First-principles data

When a C atom (bonded to 3 C at 1.52 to 1.53 Å; 1.0 Å from the defect's centre; 1.2 Å into the 4H-SiC from the interface at the Si face (0001) of 4H-SiC) at a regular C-C bond with added F (charge +1; 0.2 Å into the 4H-SiC from the interface at the Si face (0001) of 4H-SiC) in a stack of SiO₂/4H-SiC (polar faces, model 4) is calculated with HSE (remark: one small model of the interface; the passivant doesn't stay bonded at the defect; a bond of the stack has broken; the named bond stays whole, and another breaks), the q_IAO(C) in the ground state is 0.26 e.

We ran HSE on an added C atom (bonded to 3 H at 1.09 Å and 1 Si at 1.86 Å; 1.3 Å into the amorphous SiO2 from the Si0.75Ge0.25/SiO2 interface at the channel's lower face) at a Si dangling bond (backed by two Ge and one O) with added CH3 (charge 0; 1.1 Å into the amorphous SiO2 from the Si0.75Ge0.25/SiO2 interface at the channel's lower face) in a stack of HfO2/SiO2 on Si0.75Ge0.25(001) strained to Si (remark: one small model of the interface; the alloy is an ordered stand-in) and found that its q_IAO(C) in the ground state is -0.82 e.